Formula, Case, Theory, "d(N_ads–Al_surf), shortest [Å]", C–C bond length in the adsorbate [Å], C-N bond length of the adsorbed species [Å]
(CH3)3CNH* on Al-terminated Al3Ta(110) precovered with 17.2 Al*/nm², 1.4 nm² cell, rev-vdW-DF2, 1.99, 1.53, 1.52